Calculated properties

cubic MgPd2As in Fm-3m
functional: WC
lowest optical phonon at the zone centre (negative if imaginary): 93.77 cm⁻¹